With DD-RSH-CAM, we obtain for gadolinium replacing zirconium in tetragonal ZrO2 (remark: this charge state isn't settled) a distance between Gd and its nearest neighbor O in the +1 charge state of 2.20 angstrom, a Gd displacement from the ideal lattice site, charge state +1 of 0.06 angstrom, a distance between Gd and its nearest neighbor O in the -1 charge state of 2.26 angstrom and a Gd displacement from the ideal lattice site, charge state -1 of 0.00 angstrom.

With r2SCAN, we obtain for gadolinium replacing indium in ZnInGaO4 (space group R3m) (remark: this charge state isn't settled) a distance between Gd and its nearest neighbor O in the +1 charge state of 2.27 angstrom and a Gd displacement from the ideal lattice site, charge state +1 of 0.20 angstrom.

With r2SCAN, we obtain for gadolinium replacing hafnium in ordered Hf0.5Zr0.5O2 (space group Cmmm) a distance between Gd and its nearest neighbor O in the 0 charge state of 2.20 angstrom and a Gd displacement from the ideal lattice site, charge state 0 of 0.17 angstrom.